DFT results

bare monoclinic HfO2(001), O atom (bonded to Ru, and to 2 Hf of the surface; one of 2 alike) of intact adsorbed RuO4, coverage 0.95 per nm²; r2SCAN on r2SCAN+rVV10 geometries (remark: the surface is metastable, as it has a lower form; a bond of the surface opens); Bader atomic charge q(O) in the electronic ground state: -1.03 e; final-state partial charge on O from Bader analysis, including the charge of the core hole: -0.68 e; increase in the adsorbate's Bader electron population with the core hole (an overestimate of the charge transfer): 0.43; full span of initial-state O 1s XPS shifts within the set of like atoms (highest − lowest): 0.10 eV